First-principles data

crystal  symmetry  system  method  result
Hf$_2$Se  Pnnm  -  r²SCAN  shear modulus 71 GPa; Young's modulus E 180 GPa
calcium-ferrite-type NaFeSnO$_4$  -  -  r2SCAN+U  shear modulus 69 GPa; Young's modulus E 176 GPa
Ag$_2$HgSiS$_4$  Pmn2$_1$  -  r2SCAN+rVV10  net magnetization 0.00 μB/atom
HgCd3Se4  P-43m  -  r2SCAN+rVV10  mass density 6.21 g/cc; signed distance to the hull of all other phases (positive above) 9 meV atom⁻¹; cohesion energy 2.54 eV atom⁻¹
AgHg$_2$InSe$_4$  Cm  -  r2SCAN+rVV10  mass density 6.93 g/cc; signed distance to the hull of all other phases (positive above) 29 meV atom⁻¹; cohesion energy 2.61 eV atom⁻¹
K$_2$CuNbSe$_4$  Fddd  -  r²SCAN  net magnetization 0.00 μB/atom
Ba$_2$LaO$_3$ (103) surface  Immm  -  r²SCAN  surface energy per unit area 0.48 J m-2
Sr$_6$YSc(BO$_3$)$_6$  R$\bar{3}$  -  r²SCAN  net magnetization 0.00 μB/atom
Sc$_6$Ni$_2$N  P2$_1$/c  -  r²SCAN  net magnetization 0.00 μB/atom
Ag$_2$CuRuO$_4$  P2/m  -  r2SCAN+U  compression modulus 126 GPa
Ru$_5$Si$_3$  Pbam  -  r²SCAN  line resistivity at 8 nm linewidth and 300 K (square cross-section, r2SCAN with any spin-orbit coupling correction) 55.1 μΩ cm; τ$_{Drude}$(300 K) 6.67 fs; phonon contribution to the resistivity at 77 K from Ziman's formula with the r2SCAN functional and any spin-orbit coupling (SOC) correction 12.15 μΩ cm; ħω_p (r²SCAN) 3.08 eV; d ln ρ$_e$-ph/dT at T = 300 K (r2SCAN, SOC-corrected where applicable) 0.367 % per K; resistivity anisotropy ρ$_{max}$/ρ$_{min}$ (r2SCAN, with any spin-orbit correction) 2.59
Ni$_2$O$_3$  R$\bar{3}$c  -  r²SCAN  width of the hyperbolic energy window 0.00 eV; metric chroma (C*) 8; lightness in CIE L*a*b* colour space 66; CIELAB a* -3; b* value -8; minimum plasma energy over polarizations 2.10 eV
Hf$_2$RuAl$_3$  P6$_3$/mmc  gap: HSE06  Meep, on PBEsol  mask's best-focus shift between two pitches 6.1 nm; image contrast of the mask's dense lines 94.2 %
lithiotantite (LiTa$_3$O$_8$)  -  -  r²SCAN  absolute ratio of negative- to positive-Grüneisen mode contributions to thermal expansion at 300 K, calculated with r²SCAN 0.00 %; r2SCAN full-QHA average linear CTE at 300 K 8.9 10⁻⁶/K; relaxation strength for thermoelastic damping (TED) at 300 K from r2SCAN 8.37 parts per thousand
YCu$_2$Ge$_2$  I4/mmm  -  r²SCAN  shear modulus 62 GPa; Young's modulus E 156 GPa
Zn2SeS  P-4m2  -  Boltzmann equation in r2SCAN  relative coherence contribution to the lattice thermal conductivity at 300 K (BTE, r2SCAN) 0.00 %; ratio of maximum to minimum directional lattice thermal conductivity at 300 K from the Boltzmann transport equation with the r2SCAN functional 1.13; smallest principal value of the lattice thermal conductivity tensor at 300 K from the Boltzmann transport equation with r²SCAN 17.58 W/(m·K); mean fractional phonon linewidth at T = 300 K from r²SCAN Boltzmann transport calculations 1.40 %; average lattice thermal conductivity at 300 K from the Boltzmann transport equation with r2SCAN 19.10 W/(m·K); mean phonon thermal conductivity κ$_{ph}$ at 300 K and 20 nm grain size calculated with the r2SCAN functional 3.47 W/(m·K)